Simulation summary

HfTi5N6 (P4/mmm, no. 123); vdW-DF3-opt1; V/N: 10 Å^3/atom